lithium nickel cobalt oxide (Li₂NiCoO₄) [C2/c, monoclinic]
functional: r2SCAN+U
density: 4.99 g/cm³
energy above competing phases: 7 meV/atom

cobalt gallium selenide (CoGa₂Se₃) [P-1, triclinic]
functional: r2SCAN+rVV10
density: 5.24 g/cm³
energy above competing phases: 85 meV/atom
cohesive energy: 3.69 eV/atom
states at Fermi level: 0.08 per eV per atom

Y₄Zr₄O₅N₄I₆ [I-4m2, tetragonal]
functional: r2SCAN+rVV10
density: 5.45 g/cm³
energy above competing phases: 92 meV/atom
cohesive energy: 6.10 eV/atom

hafnium molybdenum oxide (HfMoO₅) [Pnma, orthorhombic]
functional: DFT (r2SCAN)
density: 4.43 g/cm³
energy above competing phases: 24 meV/atom
cohesive energy: 6.54 eV/atom

chalcopyrite CuAlTe₂
functional: DFT (r2SCAN)
density: 5.24 g/cm³
energy above competing phases: -35 meV/atom
cohesive energy: 3.43 eV/atom
experimental value: density 5.5 g/cm³ (chalcopyrite)

Fe₂O(O₂)₂ [Imm2, orthorhombic]
functional: r2SCAN+U
density: 3.87 g/cm³
energy above competing phases: 488 meV/atom

intermetallic Co₄RhPt₃ [Pmm2, orthorhombic]
functional: DFT (r2SCAN)
density: 14.61 g/cm³
energy above competing phases: 7 meV/atom
cohesive energy: 5.28 eV/atom
states at Fermi level: 0.63 per eV per atom

lithium indium oxide (Li₄InO₂) [R-3m, rhombohedral]
functional: DFT (r2SCAN)
density: 3.55 g/cm³
energy above competing phases: 128 meV/atom
cohesive energy: 3.63 eV/atom
states at Fermi level: 0.11 per eV per atom

magnesium nickel manganese oxide (Mg₇NiMn₆O₁₄) [R-3, rhombohedral]
functional: r2SCAN+U
density: 4.64 g/cm³
energy above competing phases: 21 meV/atom

gallium hafnium oxide (GaHf₂O₄) [P2₁/c, monoclinic]
functional: DFT (r2SCAN)
density: 9.14 g/cm³
energy above competing phases: 107 meV/atom
cohesive energy: 7.00 eV/atom
states at Fermi level: 0.04 per eV per atom

copper scandium oxide (Cu₅ScO₄) [Pbcn, orthorhombic]
functional: DFT (r2SCAN)
density: 5.89 g/cm³
energy above competing phases: 52 meV/atom
cohesive energy: 4.78 eV/atom

P₂S₇ [P-1, triclinic]
functional: r2SCAN+rVV10
density: 2.22 g/cm³
energy above competing phases: -11 meV/atom
cohesive energy: 3.36 eV/atom

CoZnPF [Cmc2₁, orthorhombic]
functional: r2SCAN+rVV10
density: 6.00 g/cm³
energy above competing phases: 57 meV/atom
cohesive energy: 3.97 eV/atom
states at Fermi level: 0.20 per eV per atom

manganese thallium arsenide (Mn₂Tl₃As₂) [I4/mmm, tetragonal]
functional: DFT (r2SCAN)
density: 8.52 g/cm³
energy above competing phases: 10 meV/atom
cohesive energy: 2.89 eV/atom
states at Fermi level: 0.15 per eV per atom

copper iron fluoride (Cu₂FeF₆) [P-1, triclinic]
functional: r2SCAN+U
density: 4.70 g/cm³
energy above competing phases: 17 meV/atom

CuGaO [C2/m]
functional: DFT (r2SCAN)
density: 7.19 g/cm³
energy above competing phases: 78 meV/atom
cohesive energy: 4.32 eV/atom
states at Fermi level: 0.13 per eV per atom

Li8Mn3GeO9 [P31m]
functional: r2SCAN+U
density: 3.22 g/cm³
energy above competing phases: 67 meV/atom

TiCoZnSb2 [Pm]
functional: r2SCAN+rVV10
density: 6.98 g/cm³
energy above competing phases: 43 meV/atom
cohesive energy: 3.82 eV/atom
states at Fermi level: 0.11 per eV per atom

barium chromium ruthenium oxide (Ba₂CrRuO₆) [P-6m2, hexagonal]
functional: DFT (r2SCAN)
density: 6.50 g/cm³
energy above competing phases: 15 meV/atom
cohesive energy: 5.48 eV/atom

zinc iron scandium oxide (Zn₂FeScO₅) [C2/m, monoclinic]
functional: r2SCAN+U
density: 4.96 g/cm³
energy above competing phases: 14 meV/atom

manganese palladium boride (Mn₂Pd₂B) [Cmmm, orthorhombic]
functional: DFT (r2SCAN)
density: 7.95 g/cm³
cohesive energy: 4.33 eV/atom
states at Fermi level: 0.395 per eV per atom

Cd₃InCr₈AsSe₃S₁₂ [P1, triclinic]
functional: DFT (r2SCAN)
density: 4.60 g/cm³
energy above competing phases: 24 meV/atom
cohesive energy: 3.75 eV/atom

gallium molybdenum oxide (Ga₂MoO₅) [P-1, triclinic]
functional: DFT (r2SCAN)
density: 5.77 g/cm³
energy above competing phases: 44 meV/atom
cohesive energy: 5.24 eV/atom

α-quartz SiO₂ [P3₂21, trigonal]
functional: DFT (PBEsol)
density: 2.59 g/cm³
experimental value: density 2.65 g/cm³ (α-quartz (low quartz))

Ca2PtGeP4 [P1]
functional: DFT (r2SCAN)
density: 4.62 g/cm³
energy above competing phases: 72 meV/atom
cohesive energy: 4.29 eV/atom
states at Fermi level: 0.02 per eV per atom

Sn2F [I41/amd], no spin
functional: r2SCAN+rVV10
density: 5.42 g/cm³
cohesive energy: 3.70 eV/atom
states at Fermi level: 0.002 per eV per atom

intermetallic Ti₃Rh₂ [I4/mmm, tetragonal]
functional: DFT (r2SCAN)
density: 7.70 g/cm³
energy above competing phases: 17 meV/atom
cohesive energy: 5.70 eV/atom
states at Fermi level: 0.74 per eV per atom

intermetallic CaLa [R-3m, rhombohedral], ISPIN = 1
functional: DFT (r2SCAN)
density: 3.73 g/cm³
cohesive energy: 2.92 eV/atom
states at Fermi level: 1.98 per eV per atom

BiMg3O5 [P-1]
functional: r2SCAN+rVV10
density: 6.01 g/cm³
energy above competing phases: 57 meV/atom
cohesive energy: 4.82 eV/atom

lead mercury fluoride (PbHg₂F₆) [P321, trigonal]
functional: DFT (r2SCAN)
density: 9.35 g/cm³
energy above competing phases: 20 meV/atom
cohesive energy: 2.92 eV/atom

Ba3CaGeN4 [C2]
functional: DFT (r2SCAN)
density: 5.37 g/cm³
energy above competing phases: 36 meV/atom
cohesive energy: 4.21 eV/atom

nickel indium germanide (NiInGe) [R-3m, rhombohedral]
functional: DFT (r2SCAN)
density: 7.90 g/cm³
cohesive energy: 3.80 eV/atom
states at Fermi level: 0.338 per eV per atom